Computed values

Compound; Symmetry; Method; Remark; Magnetic moment per atom [μB per atom]
Cu16Mg8Ge7IrTe32; C2; r2SCAN+rVV10; -; 0.0
GaFeBi2O6; P1, #1; r2SCAN+U; -; 0.0
Mn5Cu3Li4O16; C2/m, #12; r2SCAN meta-GGA; the magnetic order is undecided; 0.4
Zr3Sc; P6_3/mmc, #194; r2SCAN+rVV10; -; 0.0
Ga2RuCe; P2_1/m, #11; r2SCAN meta-GGA; -; 0.0
SnIrZr; P-62m, #189; DFT (PBEsol); -; 0.0
Ti7PbO16; P1, #1; r2SCANh; -; 0.0
Nb10Sr22O47; P1, #1; r2SCAN meta-GGA; -; 0.0